- bixbyite-phase In2O3(111) after hydroxylation, with 3.4 OH/nm² in bridging positions, surface In atom (bonded to 5 O, and to N of the adsorbate; 1.1 Å below the adsorbate-free surface's top heavy atom) beside the adsorbed product of the step O-Sn(NMe2)3* + H2O → O-Sn(NMe2)2(OH)* + HNMe2 (earlier: Sn(NMe2)4 binds at O-H and loses NMe2 as HNMe2), coverage 0.56 per nm²: PBEsol ΔSCF on r2SCAN+rVV10 geometries (remark: its lab check passed, but had no case like this; its calibration, in a metal, may not carry over; the product may have lower forms) In 3d5/2 core ionization energy (relative to the vacuum level of the surface with no adsorbate, calibrated using one experimental peak) 448.27 eV